At the OFR2 level, Hg2 S3 Se1 Te1 Zn3 in Pm (remark: doubtful: it includes the strain energy of another functional's geometry) shows an energy relative to the composition-weighted average of Hg2Zn3Se4Te and Hg2Zn3S4Te in their R3m forms of -1.819 meV atom⁻¹.